Computed values

Sb2 Sr2 Te1 (space group I4/mmm, no. 139); r2SCAN+rVV10; mean Bader atomic volume of strontium 21.0 Å³; mean Bader atomic volume of antimony 35.9 Å³; mean Bader atomic volume of tellurium 51.9 Å³
Ba3 La1 O9 Sn2 (space group P-3m1, no. 164); r2SCAN; mean Bader atomic volume of barium 23.9 Å³; mean Bader atomic volume of lanthanum 17.0 Å³; mean Bader atomic volume of tin 9.7 Å³; mean Bader atomic volume of oxygen 14.5 Å³
Nb1 Ru3 V2 (space group Pmma, no. 51); r2SCAN; mean Bader atomic volume of niobium 12.1 Å³; mean Bader atomic volume of vanadium 10.0 Å³; mean Bader atomic volume of ruthenium 18.0 Å³
Pd1 Rh2 Te2 (space group Ibam, no. 72); r2SCAN; mean Bader atomic volume of palladium 16.4 Å³; mean Bader atomic volume of rhodium 17.4 Å³; mean Bader atomic volume of tellurium 21.1 Å³
Ag2 Cu1 Ge1 Te4 (space group I-4, no. 82); r2SCAN+rVV10; mean Bader atomic volume of silver 24.5 Å³; mean Bader atomic volume of copper 16.6 Å³; mean Bader atomic volume of germanium 21.1 Å³; mean Bader atomic volume of tellurium 36.0 Å³
ScNb2Ru3 (space group P4/mmm); r2SCAN; mean Bader atomic volume of scandium 9.9 Å³; mean Bader atomic volume of niobium 13.2 Å³; mean Bader atomic volume of ruthenium 19.8 Å³
In2 Ni8 P1 (space group P4/mmm, no. 123); r2SCAN; mean Bader atomic volume of nickel 11.8 Å³; mean Bader atomic volume of indium 14.2 Å³; mean Bader atomic volume of phosphorus 12.7 Å³
Nb1 O6 V2 (space group P1, no. 1); r2SCAN+U; mean Bader atomic volume of niobium 10.0 Å³; mean Bader atomic volume of vanadium 7.5 Å³; mean Bader atomic volume of oxygen 13.0 Å³